Computed values

Compound; Symmetry; Case; Functional; Remark; Surface energy γ [J/m²]
ditantalum silicide (Ta₂Si); No. 140; (112) slab; DFT-r2SCAN; -; 2.66
corundum-type rhodium sesquioxide; -; (101̄4) slab; DFT-r2SCAN; -; 1.94
HgNb₂O₆; No. 12; (101̄) slab; DFT-r2SCAN; -; 0.59
Cu3ScSe3; R-3; (11-26) surface; DFT-r2SCAN; -; 0.39
La5O2NS4; C2/m; (001) surface; DFT-r2SCAN; -; 0.67
Co₄Pt; No. 87; (100) slab; DFT-r2SCAN; -; 2.29
MnFeGa₂; No. 123; (102) slab; DFT-r2SCAN; -; 1.16
BaYCuTe₃; No. 63; (001) slab; r2SCAN+rVV10; -; 0.61
Ti₂NbSi; No. 86; (001) slab; DFT-PBEsol; -; 2.36
LiH2AsO4; Pna21; (110) surface; DFT-r2SCAN; -; 0.32
Mn₂Co₃Si; No. 194; (112̄1) slab; DFT-r2SCAN; -; 2.23
Fe₂Co₂Al; No. 166; (101̄7) slab; DFT-r2SCAN; -; 2.63
Mg₅Rh₆Sb; No. 71; (101) slab; DFT-r2SCAN; -; 1.92
Li₂BeI₄; No. 82; (103) slab; r2SCAN+rVV10; -; 0.23
Zn2Ge2AsP3; C2; (201) surface; DFT-r2SCAN; -; 0.89
D022 titanium trialuminide; -; (110) slab; DFT-r2SCAN; -; 1.88
Ti₃CuO; No. 63; (130) slab; DFT-r2SCAN; -; 1.86
AgTe₅; No. 63; (100) slab; r2SCAN+rVV10; -; 0.36
CuIn₃P₂Te₂; No. 115; (001) slab; r2SCAN+rVV10; may be polar; 1.03
AgCd₂InS₄; No. 31; (120) slab; r2SCAN+rVV10; -; 0.51
Mn4Co5Ga; P4/mmm; (101) surface; DFT-r2SCAN; -; 2.17
ZrTi3C2; R-3m; (01-12) surface; DFT-r2SCAN; -; 1.98
La₂B₄O₉; No. 2; (100) slab; DFT-r2SCAN; -; 0.84
Hf15SiO32; P-4m2; (101) surface; r2SCAN+rVV10; -; 1.58